{"formula": "CdSnO2", "sg": "P4/nmm", "xc": "RPBE", "density of electronic states g(E) within roughly 0.2 eV on either side of the Fermi level [states/eV per atom]": 0.193}
{"formula": "TaRe2Mo2P5", "sg": "Amm2", "case": "at 2.5 GPa", "xc": "rSCAN", "density of electronic states g(E) within roughly 0.2 eV on either side of the Fermi level [states/eV per atom]": 0.468}
{"formula": "AuMgPd6", "sg": "P4/mmm", "xc": "PBE", "density of electronic states g(E) within roughly 0.2 eV on either side of the Fermi level [states/eV per atom]": 1.024}
{"formula": "NbO5W", "sg": "I4mm", "xc": "PBEsol", "density of electronic states g(E) within roughly 0.2 eV on either side of the Fermi level [states/eV per atom]": 0.274}
{"formula": "GePd2Si", "sg": "P21/m", "xc": "PBE", "density of electronic states g(E) within roughly 0.2 eV on either side of the Fermi level [states/eV per atom]": 0.289}
{"formula": "BaSi", "sg": "Cmcm", "xc": "rSCAN", "density of electronic states g(E) within roughly 0.2 eV on either side of the Fermi level [states/eV per atom]": 0.252}
{"formula": "MoN2Nb", "sg": "P-3m1", "case": "+2.4% biaxial strain in the (10-10) plane", "xc": "PBEsol", "density of electronic states g(E) within roughly 0.2 eV on either side of the Fermi level [states/eV per atom]": 0.438, "mean Fermi speed [10⁵ m/s]": 5.438}
{"formula": "AgAlCuPt", "sg": "Pmmm", "case": "+1.6% uniaxial strain along [010]", "xc": "LAK", "density of electronic states g(E) within roughly 0.2 eV on either side of the Fermi level [states/eV per atom]": 0.326, "mean Fermi speed [10⁵ m/s]": 8.067}
{"formula": "NiAs-type MoN", "sg": "P63/mmc", "xc": "WC", "density of electronic states g(E) within roughly 0.2 eV on either side of the Fermi level [states/eV per atom]": 0.465, "mean Fermi speed [10⁵ m/s]": 6.985}
{"formula": "HfSi4Ta2Zr", "sg": "Pmm2", "case": "+3% biaxial strain in the (001) plane", "xc": "LDA", "density of electronic states g(E) within roughly 0.2 eV on either side of the Fermi level [states/eV per atom]": 0.407, "ΔE vs. the undeformed cell [meV atom⁻¹]": 20.78, "half-trace of the in-plane stress tensor (compression negative) [GPa]": 6.782}
{"formula": "CoGePt5Si2", "sg": "Pm", "xc": "PBE", "density of electronic states g(E) within roughly 0.2 eV on either side of the Fermi level [states/eV per atom]": 0.514, "spin polarization P close to the Fermi level [%]": -38.30, "largest atomic spin magnetic moment [μB]": 0.588}
{"formula": "Pd3Cu3Sn2", "sg": "R-3m", "xc": "r2SCAN", "density of electronic states g(E) within roughly 0.2 eV on either side of the Fermi level [states/eV per atom]": 0.333}